1. Ca2NiIrN2 (Pmmm): r²SCAN absolute value of the spin moment μ$_{S}$ at the Ni site (SOC included) 0.15 Bohr magnetons
2. Pd4Ag3Sn (I4/mmm): r²SCAN Pd 4d partial density of states at the Fermi level per eV per Pd atom 0.21, Ag 4d partial density of states at the Fermi level per eV per Ag atom 0.053, Sn 5s partial density of states at the Fermi level per eV per Sn atom 0.076, Sn 5p partial density of states at the Fermi level per eV per Sn atom 0.48
3. orthorhombic MnPt$_{14}$Ga (No. 38): r²SCAN occupation n_4p per Ga atom 2.3, occupied Ga 4p band center relative to the Fermi level -4.78 eV
4. CaLaO2I (P21/m): r2SCAN+rVV10 shifted to the HSE06 gap refractive index nearly perpendicular to (100) at a wavelength of 589 nm 1.97, refractive index n along [010] at λ = 589 nm 2.00, principal index of refraction at λ = 589 nm with vibration direction 6° from c 2.04
5. rhombohedral Ta$_{2}$FeCo$_{3}$ (No. 166): r²SCAN g(E$_{F}$) 0.92 per eV per atom
6. rhombohedral GaSn$_{2}$Bi (No. 160): r2SCAN+rVV10 occupation n_4s per Ga atom 1.3, occupied Ga 4s band center relative to the Fermi level -6.18 eV, occupation n_4p per Ga atom 2.1, occupied Ga 4p band center relative to the Fermi level -3.99 eV, occupation n_5s per Sn atom 1.5, occupied Sn 5s band center relative to the Fermi level -6.81 eV
7. V3Fe4Al (Pmmm): r²SCAN average Bader volume per V atom 10.4 Å3, average Bader volume per Fe atom 15.2 Å3, average Bader volume per Al atom 7.9 Å3
8. Na3Sc2Se6U (C2/m): r²SCAN E$_{VBM}$ − E$_{VBM}$(opposite spin) 1.86 eV, energy separation between the spin-up and spin-down conduction band minima 0.17 eV
9. orthorhombic Ca$_{3}$InBi$_{2}$N (No. 71): r2SCAN+rVV10 mean Bader charge on calcium atoms 1.39 e, mean Bader charge on indium atoms 0.71 e, mean Bader charge on bismuth atoms -1.57 e, mean Bader charge on nitrogen atoms -1.76 e
10. Ac5Ta2O12 (C2/m): r²SCAN convex hull distance ΔE$_{hull}$ 38 meV/atom, energy of cohesion 7.08 eV atom⁻¹, ρ 8.68 g/cc, ΔE$_{f}$ with SOC -3.514 eV atom⁻¹
11. monoclinic Y$_{3}$Cu$_{4}$Ga$_{2}$ (No. 12): r²SCAN stiffness coefficient c$_{46}$ -5.5 GPa
12. monoclinic Ba(BF$_{4}$)$_{2}$ (No. 12): r²SCAN size of the B NMR quadrupolar coupling C$_{Q}$ 0.168 MHz, max. NQR freq. (B) 0.094 MHz